Calculated properties

formula  space group  system  functional  remark  formation energy [eV/atom]
TaMoS₄  -  nanosheet  PET-OMat-S (machine-learned potential)  -  -0.97
ZrTiN₂  P4/mmm, no. 123  -  PBE  doubtful: it includes the strain energy of another functional's geometry  -1.66
ZrSi₅N₈  I4̄, no. 82  -  rev-vdW-DF2  -  -1.10
NbW₂Si₆  C2/m, no. 12  -  PBE  -  -0.39